Q: What does r²SCAN+rVV10 give for a (112) slab of Cu2Te3 [C2/m]?
A: The surface energy is 0.4 J/m2.

Q: What does HSE06 hybrid DFT give for YIn3S6 [R3]?
A: The calculated bandgap energy is 2.1 eV.

Q: What does r2SCAN meta-GGA give for SrSi7P10 [P1]?
A: The shear modulus is 36 GPa and the elastic modulus (E) is 90 GPa.

Task: estimate the the relaxation of a second structure type (r²SCAN) result for half-Heusler zirconium nickel tin [F-43m].
Answer: calculated Kohn–Sham gap of the ZrBeSi-type polymorph relative to the original structure -0.61 eV and volume change on transformation to the ZrBeSi-type structure -5.8 %

Q: What does r2SCAN meta-GGA give for a (100) slab of Y4SiS3 [I4/mmm]?
A: The workfunction is 2.7 eV.

Task: estimate the r2SCAN meta-GGA result for Al2SiO4F2 [Pnma].
Answer: shear modulus 116 GPa and elastic modulus (E) 282 GPa
In experiments on it, the Young's modulus is 300 GPa (topaz).

Task: estimate the r2SCAN meta-GGA result for Ra3CaN2F2 [Cm].
Answer: theoretical density 7.26 g/cm3, energy above the convex hull of competing phases 67 meV per atom and energy of cohesion 4.06 eV per atom

Task: estimate the r2SCAN meta-GGA result for a (110) slab of ordoñezite (zinc antimonate).
Answer: valence band maximum below the vacuum level 7.6 eV

Q: What does r2SCAN meta-GGA give for a (10-10) slab of Li4MgGe [P6/mmm]?
A: The surface energy is 0.7 J/m2.

Task: estimate the GW (G₀W₀@HSE06) result for ordered Ga0.5Al0.5Sb [I-42d].
Answer: calculated bandgap energy 1.6 eV

Task: estimate the r2SCAN meta-GGA result for a (30-31) slab of CaNi4In6 [P-6m2] (no spin).
Answer: surface energy 1.0 J/m2

Q: What does derived from r²SCAN and from the RPA on the volume (on r²SCAN's orbitals) give for AgSn2Te3 [P-3m1]?
A: The decrease in size with the random phase approximation is 2.7 %.

Q: What does r2SCAN meta-GGA give for MgPtBi [F-43m]?
A: The compression modulus is 92 GPa.

Task: estimate the r2SCAN meta-GGA result for the (10-1) surface of Bi7Ta3O18 [P1].
Answer: surface energy 0.7 J/m2

Task: estimate the r²SCAN+U+rVV10 result for Cu3SiO4 [I-42m].
Answer: E_f -1.5 eV per atom

Q: What does r2SCAN meta-GGA give for a (001) slab of MnFe6Al3 [P21/m]?
A: The surface energy is 2.1 J/m2.